Relaxed structures from a DFT study of amorphous Ti60Al15N25; melt-quenched

They can include metastable forms, forms that only their symmetry keeps from distorting, and reference structures, such as a clean host or a free molecule. Many lattices were held, and may come from another functional. Learned potentials proposed many of the starting structures, and made any amorphous part.

A cell of the glass (21 Al, 35 N and 84 Ti atoms), relaxed in PBEsol with its volume free:
140
Lattice="12.3421 0 0 0 12.3421 0 0 0 12.3421" pbc="T T T"
N 11.585 8.118 0.082
Ti 6.927 3.029 0.298
Ti 11.521 3.947 0.35
Al 8.042 9.379 0.343
Ti 7.717 12.311 0.305
Ti 1.723 2.455 0.468
N 2.652 4.476 0.524
Ti 5.301 10.769 0.497
Ti 2.741 11.905 0.538
N 11.886 2.072 0.782
Al 2.634 9.034 0.783
Ti 0.039 9.771 0.936
Ti 4.901 1.374 0.963
Ti 3.283 6.433 1.04
Al 0.508 7.014 1.022
Ti 0.085 0.154 1.15
Al 8.694 5.569 1.177
Ti 9.854 1.595 1.267
Al 5.9 5.586 1.267
N 6.329 9.154 1.502
N 6.182 12.191 1.624
N 3.699 10.568 1.741
Ti 10.251 8.078 1.783
Ti 9.96 10.889 1.761
Ti 1.244 4.748 1.948
Ti 3.872 3.773 2.024
N 5.96 2.867 2.135
N 8.76 0.064 2.164
Al 11.02 5.47 2.42
N 1.931 2.964 2.531
Ti 7.259 7.686 2.612
Ti 7.354 10.667 2.563
Ti 7.19 1.249 2.691
Ti 12.254 2.521 2.734
Ti 4.498 8.982 2.682
Ti 2.564 1.141 2.894
Ti 2.151 10.763 3.067
Ti 4.891 11.95 3.133
Ti 7.241 4.194 3.207
Ti 1.558 8.06 3.175
Al 4.975 6.236 3.564
Al 11.732 9.934 3.565
Ti 9.734 3.267 3.686
Al 12.296 0.107 3.867
Al 2.501 5.741 3.874
Ti 9.599 0.308 4.065
Ti 5.234 2.859 4.114
Ti 9.123 6.203 4.088
N 2.764 9.237 4.201
N 6.03 0.852 4.317
Al 11.517 7.417 4.258
N 3.212 12.145 4.284
Ti 2.281 3.157 4.582
Al 12.205 4.523 4.606
N 7.811 7.528 4.617
Ti 9.089 9.435 4.605
Ti 6.249 8.764 4.953
N 6.866 3.812 5.179
Ti 7.205 11.569 5.201
Ti 7.477 1.884 5.28
N 9.564 2.11 5.306
Ti 3.87 10.484 5.256
Ti 3.462 7.779 5.356
Ti 4.418 0.971 5.499
Ti 11.562 2.056 5.747
Ti 6.68 5.753 5.654
N 9.424 11.461 5.686
Ti 1.829 0.165 5.788
N 4.001 2.985 5.794
Ti 1.188 9.501 5.752
Ti 1.075 6.526 6.11
N 7.627 9.666 6.09
Ti 3.74 4.99 6.157
Al 10.739 5.805 6.318
N 4.83 8.984 6.328
Ti 8.702 3.821 6.43
Ti 11.448 11.408 6.404
Al 10.997 8.516 6.648
Ti 8.221 7.761 6.721
N 2.54 10.86 6.651
Ti 9.205 0.805 6.912
Ti 5.781 3.272 6.871
N 8.353 5.756 6.891
N 2.858 6.63 7.016
N 5.428 5.268 7.244
N 7.596 2.274 7.339
Ti 0.201 4.061 7.346
Ti 6.177 10.256 7.299
Ti 2.775 2.557 7.36
Ti 9.004 10.413 7.35
Ti 4.749 7.214 7.539
Ti 3.872 9.857 7.848
Al 4.135 0.401 8.101
Ti 6.827 0.586 8.139
Ti 0.317 1.234 8.294
Ti 2.061 8.08 8.406
Ti 1.741 11.177 8.396
Ti 2.25 5.366 8.499
Ti 6.89 5.981 8.526
N 12.181 11.642 8.525
N 8.527 12.004 8.539
Ti 9.499 5.433 8.644
Al 10.311 2.682 8.704
Ti 12.05 6.715 8.776
Ti 11.853 9.683 8.836
Ti 4.704 4.216 9.006
Al 9.509 8.218 9.048
N 4.015 8.277 9.112
Ti 7.447 3.292 9.233
Ti 10.431 12.203 9.185
Ti 5.997 8.727 9.61
N 1.373 9.661 9.688
Al 1.782 3.135 9.834
N 1.698 6.711 9.871
Al 11.723 4.363 10.014
N 8.072 5.184 10.016
Ti 8.008 10.95 10.103
Ti 5.031 11.318 10.112
Ti 3.946 6.682 10.337
Ti 2.791 0.847 10.506
N 6.165 7.039 10.528
Ti 3.242 9.557 10.538
Ti 5.757 1.382 10.648
N 5.854 3.33 10.643
Ti 0.563 11.348 10.797
Al 8.793 1.558 10.867
Ti 0.872 8.196 10.991
Ti 11.951 1.705 11.061
Ti 6.371 5.186 11.118
Ti 8.214 7.075 11.06
Ti 9.294 4.195 11.215
N 5.292 9.671 11.193
Ti 10.372 9.273 11.303
Ti 1.502 5.35 11.386
Ti 4.02 3.76 11.599
Ti 10.832 6.457 11.578
N 4.377 0.133 11.704
Al 10.379 11.89 11.749
N 1.299 0.603 11.833
Ti 5.583 8.029 12.289

A cell of the glass (21 Al, 35 N and 84 Ti atoms), relaxed in PBEsol with its volume free:
140
Lattice="12.3166 0 0 0 12.3166 0 0 0 12.3166" pbc="T T T"
Ti 8.616 0.057 0.051
Ti 0.97 0.783 0.123
Ti 7.759 9.641 0.083
Ti 5.565 4.372 0.237
Ti 12.204 3.27 0.405
Al 1.604 5.259 0.448
Ti 1.302 10.091 0.419
Al 6.311 7.33 0.486
N 7.269 5.531 0.601
N 5.91 9.203 0.652
Al 11.191 8.816 0.787
N 3.863 3.316 0.898
N 3.259 10.462 0.985
Ti 4.04 8.565 1.056
Ti 5.318 10.994 1.132
Al 11.193 11.56 1.058
Ti 8.736 6.837 1.319
Al 3.09 0.061 1.433
Al 9.698 2.295 1.403
Al 1.311 7.652 1.581
Ti 7.096 1.578 1.696
N 0.205 1.786 1.73
Ti 2.227 2.631 1.876
Ti 7.695 4.161 2.033
Al 10.468 4.851 2.13
Al 7.56 11.336 2.328
Ti 4.914 2.815 2.518
Ti 3.459 5.421 2.472
Ti 6.028 6.042 2.732
Ti 7.107 8.632 2.765
Ti 9.691 9.883 2.758
Ti 0.647 0.29 3.047
Ti 0.793 5.357 3.02
Ti 2.726 10.213 2.97
N 9.026 7.92 3.131
Ti 0.062 9.834 3.121
N 11.137 11.511 3.076
Ti 11.017 7.381 3.168
Al 9.555 0.412 3.334
N 6.8 2.722 3.339
Al 12.231 2.901 3.306
Al 4.249 7.899 3.555
N 1.719 1.968 3.823
Ti 8.508 6.025 3.958
Ti 3.307 0.635 4.07
Ti 5.416 10.363 4.107
Ti 1.592 7.691 4.235
Ti 8.55 2.868 4.301
N 2.396 5.622 4.273
Ti 6.182 1.004 4.504
N 4.472 2.283 4.453
Ti 2.763 3.567 4.626
Ti 5.78 3.987 4.607
N 12.244 6.565 4.564
N 3.525 10.718 4.661
Ti 10.972 4.989 4.845
N 7.038 9.219 4.774
Ti 8.019 11.08 4.846
Ti 8.877 8.552 5.122
Ti 6.137 7.503 5.241
Ti 11.042 11.339 5.186
Al 10.93 2.056 5.364
Ti 1.669 10.935 5.537
N 6.192 11.493 5.574
Ti 3.633 6.334 5.739
Ti 1.208 1.606 5.817
Ti 11.579 8.095 5.823
Ti 1.104 5.495 5.899
Ti 3.747 9.019 6.034
N 2.737 0.429 6.067
N 1.44 3.583 6.183
Ti 4.335 11.521 6.289
Ti 4.216 1.809 6.417
Ti 9.024 0.873 6.542
Ti 7.076 5.39 6.468
Al 6.893 2.609 6.621
Al 9.546 6.472 6.62
Ti 6.49 9.666 6.776
Ti 9.443 3.774 6.916
Ti 1.397 8.539 7.136
Al 9.081 10.504 7.145
Al 4.665 4.318 7.184
Ti 6.734 12.248 7.323
Ti 12.195 3.495 7.443
N 3.131 7.594 7.442
N 2.842 10.379 7.376
N 0.943 1.749 7.939
N 11.883 8.457 7.906
Ti 2.056 12.23 7.952
Ti 11.481 0.817 8.068
Ti 2.438 3.2 8.128
Ti 7.449 7.395 8.056
Ti 11.637 10.487 8.072
Ti 11.919 6.406 8.185
Ti 4.917 7.279 8.196
N 10.924 4.595 8.513
Ti 9.974 8.389 8.478
N 6.057 8.939 8.677
Al 7.406 4.181 8.753
N 6.347 5.841 8.789
Ti 2.339 6.273 8.842
Ti 4.882 10.765 8.831
Al 7.706 1.669 8.883
Ti 2.825 9.2 9.06
Ti 4.958 1.918 9.22
Ti 9.179 12.01 9.341
Ti 9.987 3.041 9.427
Ti 9.615 5.788 9.386
N 8.524 7.509 9.673
Ti 7.747 9.516 9.675
N 11.136 11.827 9.685
Ti 4.903 4.839 9.815
Ti 0.58 2.171 9.936
Ti 0.122 8.58 9.92
N 3.826 7.249 9.998
N 0.638 6.621 10.105
Ti 12.278 4.671 10.206
N 4.557 0.185 10.296
Ti 0.72 11.353 10.252
Al 2.775 0.918 10.384
N 8.478 4.391 10.381
Ti 6.472 11.959 10.723
Ti 7.328 6.117 10.773
Ti 5.225 8.729 10.756
N 1.76 9.635 10.794
N 5.096 3.11 10.889
N 8.341 11.008 10.92
N 11.232 3.085 10.979
Ti 10.381 10.424 10.991
Ti 10.911 1.021 11.143
Ti 7.199 2.81 11.147
Ti 2.119 7.646 11.237
Al 9.539 7.865 11.236
Ti 3.493 10.885 11.279
Ti 2.999 3.496 11.364
Ti 4.059 6.299 11.842
Ti 9.79 4.341 11.87
Ti 11.681 6.438 12.019
Ti 4.814 1.505 12.109
N 6.782 0.959 12.153

A cell of the glass (21 Al, 35 N and 84 Ti atoms), relaxed in PBEsol with its volume free:
140
Lattice="12.3524 0 0 0 12.3524 0 0 0 12.3524" pbc="T T T"
N 10.911 5.206 0.005
Ti 4.039 2.697 0.06
Ti 11.797 3.24 0.106
Ti 4.701 7.639 0.099
Ti 5.991 10.639 0.139
Ti 8.904 2.389 0.273
N 9.657 11.068 0.308
N 6.435 8.596 0.435
Ti 1.812 0.809 0.601
Ti 3.423 10.228 0.616
N 0.005 12.003 0.609
Ti 8.377 9.346 0.74
Ti 6.489 3.871 0.8
N 10.362 8.726 0.944
Al 1.859 6.365 1.039
N 10.644 1.854 1.107
Al 4.132 5.186 1.072
N 5.564 2.138 1.339
Ti 8.322 12.112 1.339
Ti 9.337 4.885 1.388
Ti 7.205 6.843 1.431
Ti 12.199 8.22 1.507
Ti 4.513 0.418 1.64
N 3.045 1.996 1.722
Ti 1.816 3.568 1.747
Ti 1.039 10.716 1.709
Ti 11.844 5.538 1.839
N 8.123 3.325 1.887
N 4.946 10.757 1.874
N 2.673 11.793 1.855
Ti 10.686 10.52 1.971
Ti 11.946 0.917 2.213
Ti 9.648 7.625 2.316
Al 2.778 8.251 2.412
Ti 5.74 8.921 2.431
N 7.79 8.474 2.583
Ti 6.971 1.744 2.692
Ti 4.421 3.138 2.838
N 10.804 4.151 2.769
N 1.14 5.187 2.846
Ti 9.717 2.523 2.924
N 8.608 5.987 2.9
N 12.289 9.657 3.046
N 11.396 7.074 3.115
Ti 2.184 0.886 3.233
Al 5.38 6.102 3.19
N 7.868 12.235 3.287
Ti 8.395 10.155 3.417
Ti 3.425 10.74 3.496
Ti 6.053 11.341 3.484
Ti 7.594 4.43 3.568
Ti 2.897 5.332 3.711
Ti 0.026 3.814 4.033
Ti 10.264 5.668 4.221
Ti 0.71 6.747 4.236
N 7.953 2.414 4.327
Ti 7.977 7.316 4.301
N 5.067 9.758 4.269
Al 10.303 12.146 4.251
Ti 10.909 8.742 4.376
Al 4.641 0.958 4.506
Ti 0.578 10.865 4.515
Ti 3.742 8.412 4.901
Ti 2.516 2.722 5.03
Ti 7.735 0.466 5.2
Ti 6.335 2.974 5.41
N 11.946 5.372 5.353
N 2.601 10.098 5.382
N 9.645 7.127 5.514
Ti 9.429 2.706 5.58
Ti 12.114 1.415 5.704
Ti 6.272 9.335 5.709
Ti 5.952 6.483 5.782
Al 4.159 4.517 5.912
Al 8.831 10.346 5.935
N 0.802 3.091 5.959
Ti 2.622 12.087 6.005
Ti 1.503 5.023 6.262
Al 8.196 4.977 6.291
N 1.359 7.057 6.388
Ti 11.399 6.973 6.517
Ti 1.254 9.002 6.486
N 4.886 8.044 6.552
Al 5.553 11.911 6.754
Ti 11.543 4.011 6.884
Ti 8.406 7.793 6.916
Ti 9.95 0.339 7.048
Al 4.279 2.088 7.123
N 10.712 2.182 7.108
Al 11.128 9.897 7.054
Ti 3.41 6.768 7.217
Ti 3.907 9.72 7.306
N 7.102 6.208 7.416
Ti 1.619 2.211 7.658
Ti 0.627 11.868 7.77
Ti 6.959 1.745 7.86
Ti 5.835 4.598 8.019
Ti 8.071 11.536 8.131
Ti 9.251 3.223 8.178
Ti 5.735 7.492 8.425
Ti 1.071 6.708 8.484
Ti 6.588 9.917 8.577
Ti 3.377 12.16 8.64
Ti 3.024 4.482 8.795
Ti 11.6 1.645 8.908
N 4.425 5.979 8.901
Al 10.767 6.178 8.988
Al 1.916 9.698 9.036
Ti 8.127 5.921 9.092
Ti 9.315 8.915 9.176
Ti 11.927 8.616 9.43
Al 10.752 11.393 9.421
Al 0.289 4.053 9.456
Al 6.009 12.24 9.716
Ti 4.71 2.404 9.783
Ti 8.877 1.203 9.877
N 1.68 5.438 10.01
Ti 7.327 3.447 10.167
Ti 3.151 7.034 10.15
Ti 4.423 9.753 10.247
Al 1.903 1.796 10.355
Ti 10.1 4.207 10.734
Ti 5.258 5.236 10.697
Ti 7.125 8.199 10.922
Ti 8.3 11.096 11.009
Ti 0.792 11.486 10.961
N 8.937 8.997 11.094
Al 3.926 0.054 11.292
N 5.699 3.213 11.312
Ti 0.165 6.097 11.348
Al 2.353 4.436 11.506
N 11.912 8.006 11.48
N 3.337 8.68 11.494
Al 7.832 5.626 11.594
Ti 1.386 8.799 11.6
Ti 10.829 9.763 11.619
N 8.479 0.67 11.757
Ti 10.013 7.207 11.803
Ti 10.685 0.346 12.031
Ti 6.48 1.288 11.992
